Simulation summary

Crystal; Symmetry; Functional; Remark; Calculated band gap [eV]
BaRh2SnGe; I4mm; DFT (r2SCAN); -; 0.00
HgAu2S2; C2/c, #15; r2SCAN+rVV10; -; 0.85
CoF2; P3_221, #154; r2SCAN+U; -; 3.58
LaTeI; R-3m; hybrid DFT (HSE06); -; 2.80
LiErO2; I4/mcm; hybrid DFT (HSE06); 4f levels left out; 2.79
MgTiTeCl3; P3m1, #156; r2SCAN+U+rVV10; -; 0.41
Ba3Ac2Sb2Se3; R3m; hybrid DFT (HSE06); -; 0.67
Ag3SCl; R3, #146; hybrid DFT (HSE06); -; 1.68
PtTh2OCl; P-3m1, #164; r2SCAN+rVV10; -; 0.00
Li3LuF6; Cmc2_1, #36; hybrid DFT (HSE06); -; 8.79
Ba2Be2HfO6; C2/m, #12; DFT (r2SCAN); -; 5.19
Mn6Pd6Ge5; P-62m, #189; DFT (r2SCAN); -; 0.00
BeMnSe2; I-42d, #122; r2SCAN+rVV10; -; 2.72
NaAgC2; P4/mmm, #123; DD-r2SCANH with spin-orbit coupling; -; 2.77
CaCO3; P-62c, #190; hybrid DFT (HSE06); -; 6.41
K3Mg2F7; I4/mmm; r2SCAN0; -; 10.37